Computed values

Calculations on a substitutional Be impurity at the C site in 4H-SiC (4H polytype, charge +1, spin 3/2, on the quasi-cubic site of C, about C3v symmetry, nucleus: Si with 4 C at 1.87 to 1.89 Å, 4.79 Å from the atom with the most spin, mean of 6 alike) with DD-PBE0 on HSE06 geometries (remark: this charge is never the stable one; the isotropic part lacks core polarization) yield an isotropic ²⁹Si hyperfine coupling a of -2.97 MHz and an axial ²⁹Si hyperfine coupling b (A∥ = a + 2b) of -0.94 MHz.